According to harmonic transition-state theory on RPBE//rev-vdW-DF2, the reaction IrCp(CO)2* → Ir(CO)2* + (Cp)* on Ir(211) precovered with 7.7 NH per nm² (cell cross-section 1.82 nm^2) (remark: the barrier may be too high, as the path starts above the reactants' lowest state; may be too fast, as any rise to the separated fragments isn't counted) has a log10 k$_{fwd}$ (s⁻¹) at 200 °C of 6.8, a log10 k$_{fwd}$ (s⁻¹) at 300 °C of 8.0, a log10 k$_{fwd}$ (s⁻¹) at 400 °C of 8.9 and a common logarithm of the reaction probability per surface collision from the gas phase at 300 °C, layer blocking not included of -10.0.